Compound  System  Method  Net spin on all the Ag atoms [electrons]  Net spin on all the Ge atoms [electrons]  Net spin on all the Si atoms [electrons]
zinc-blende Si0.5Ge0.5  Ag_Si, ordered alloy phase, net charge -2, electron spin 1/2, defect symmetry close to C1  HSE  0.15  0.58  0.26